Q: What does BLYP give for the Sn_Ge defect in monoclinic Be₂Ge₂PAs₃ (space group C2) (1 in 8) (remark: doubtful: it includes the strain energy of another functional's geometry)?
A: The ΔE_sub is 0.22 eV.

Task: estimate the PET-MAD-S 1.6+D3(BJ) (machine-learned potential) result for the Ag_Hg defect (site 6 of 7) in monoclinic Hg₇Se₃Te₄ (space group Cm) (1 in 21).
Answer: ΔE_sub 0.60 eV

Q: What does PBEsol give for the Mn_Nb defect in L12 NbRu₃ (space group Pm3̄m) (1 in 8) (remark: doubtful)?
A: The ΔE_sub is 1.17 eV.

Task: estimate the PBEsol result for Ir substituting for Hg in zinc-blende HgSe (space group F-43m) (1 in 16).
Answer: ΔE_sub 2.09 eV

Task: estimate the PET-MAD-S 1.6 (machine-learned potential) result for the Hg_Zn defect in cubic Au₇Zn (space group Fm3̄m) (1 in 4).
Answer: ΔE_sub 0.45 eV

Task: estimate the HSE06 result for the Al_Au defect in orthorhombic Y₇Au₂Te₂ (space group Imm2) (1 in 6).
Answer: ΔE_sub 1.06 eV

Task: estimate the PET-OMat-S (machine-learned potential) result for the Ni_Ir defect in tetragonal ZrIrRhIn (space group I4̄m2) (1 in 8).
Answer: ΔE_sub 0.68 eV

Q: What does HSE06 give for the Te_I defect (site 2 of 2) in monoclinic EuLaI₄ (space group C2/c) (1 in 16) (remark: doubtful: it includes the strain energy of another functional's geometry)?
A: The ΔE_sub is -0.45 eV.

Task: estimate the r2SCAN result for the Li_Pd defect (site 2 of 2) in D024 TiPd₃ (1 in 36).
Answer: ΔE_sub 0.74 eV

Task: estimate the r2SCAN+rVV10 result for Zn substituting for Ca in CaCrF6 (space group R-3) (1 in 4).
Answer: ΔE_sub 5.29 eV

Q: What does PBEsol give for a vanadium atom occupying a tantalum lattice site in tetragonal Sr₃Ta₂O₇ (space group I4/mmm) (1 in 4)?
A: The ΔE_sub is -0.56 eV.

Task: estimate the HSE06 result for the Ni_Zn defect in hexagonal ZnTe (space group P6₄22) (1 in 12) (remark: doubtful: it includes the strain energy of another functional's geometry).
Answer: ΔE_sub 0.80 eV

Task: estimate the PET-OMat-S (machine-learned potential) result for the Sr_Ba defect in orthorhombic BaMgTe₂O₇ (space group Ama2) (1 in 4).
Answer: ΔE_sub 0.18 eV

Task: estimate the PET-OMat-S (machine-learned potential) result for Na substituting for Al in RuAl2 (space group Fddd) (1 in 32).
Answer: ΔE_sub 2.91 eV

Q: What does PBEsol give for the Gd_Ti defect (12-fold site) in tetragonal Ti₅Se₄ (space group I4/m) (1 in 15)?
A: The ΔE_sub is 1.59 eV.

Task: estimate the PBEsol result for Cu substituting for Pt in Ca3Pt6PdB2 (space group C2/m) (1 in 18).
Answer: ΔE_sub 1.02 eV

Q: What does PBEsol give for the Ru_Si defect in β-Sr₂SiO₄ (space group P2₁/c) (1 in 4)?
A: The ΔE_sub is 8.31 eV.

Task: estimate the r2SCAN result for the Pd_Sb defect in rhombohedral Sb (space group R3̄m) (1 in 32).
Answer: ΔE_sub 0.29 eV

Task: estimate the vdW-DF2 result for the Al_In defect in tetragonal Hf₂Nb₂In (space group I4/mmm) (1 in 5) (remark: doubtful: it includes the strain energy of another functional's geometry).
Answer: ΔE_sub -0.55 eV

Q: What does r2SCAN give for the In_Ag defect in cubic CaPt₄Ag (space group F4̄3m) (1 in 8)?
A: The ΔE_sub is -0.84 eV.

Task: estimate the MACE-MPA-0 (machine-learned potential) result for Ag substituting for Ru in MgRuIn2 (space group Cmcm) (1 in 6).
Answer: ΔE_sub -0.07 eV

Q: What does r2SCAN+SOC give for the Al_Zn defect (14-fold site) in monoclinic Cu₄Zn₈Sn (space group C2/m) (1 in 16)?
A: The ΔE_sub is -0.09 eV.

Task: estimate the r2SCAN result for the S_As defect (site 2 of 2) in orthorhombic ordered InP₀.₄As₀.₆ (space group F222) (1 in 9).
Answer: ΔE_sub 0.22 eV

Task: estimate the TPSS result for the Lu_Ti defect in cubic SrTiO₃ (1 in 8) (remark: doubtful: it includes the strain energy of another functional's geometry).
Answer: ΔE_sub 2.38 eV

Q: What does r2SCAN+rVV10 give for the Ir_Ge defect in rhombohedral GeAs₂Te₄ (space group R3̄m) (1 in 4) (remark: doubtful)?
A: The ΔE_sub is 0.23 eV.

Q: What does SevenNet-l3i5 (machine-learned potential) give for the Bi_P defect in zincblende BP (space group F4̄3m) (1 in 27)?
A: The ΔE_sub is 3.26 eV.

Q: What does HSE06 give for the Ni_Ti defect in HfGa2-type TiAl₂ (1 in 8)?
A: The ΔE_sub is 0.86 eV.

Q: What does HSE06+D3(BJ) give for the As_Se defect (next to 3 Sn) in monoclinic SnPtS₃Se (space group Cm) (1 in 6) (remark: doubtful: it includes the strain energy of another functional's geometry)?
A: The ΔE_sub is 2.03 eV.

Task: estimate the HSE06 result for the In_Sn defect in hexagonal La₂Pt₃Sn (space group P6₃/mmc) (1 in 6) (remark: doubtful: it includes the strain energy of another functional's geometry).
Answer: ΔE_sub 0.54 eV

Task: estimate the LDA result for the Ga_Sb defect in hexagonal ZrPd₂Sb (space group P6₃/mmc) (1 in 8) (remark: doubtful: it includes the strain energy of another functional's geometry).
Answer: ΔE_sub -0.31 eV

Q: What does SCAN+rVV10 give for Ge substituting for Al (site 2 of 2) in InGaAl2P4 (space group I-4) (1 in 10) (remark: doubtful: it includes the strain energy of another functional's geometry)?
A: The ΔE_sub is 2.46 eV.

Task: estimate the r2SCAN result for the Pd_Au defect (4-fold site) in orthorhombic BaAu₂GaSi (space group Cmme) (1 in 12).
Answer: ΔE_sub -0.48 eV